Calculated properties

r2SCAN+rVV10 predicts that KCu₂TaS₄ (Ama2) (metal: K) has a reduction limit against K of 2.13 V, a capacity for K of the first step of reduction of 28 mAh/g, an oxidation limit against K of 2.73 V and a capacity for K of the first step of oxidation of 56 mAh/g.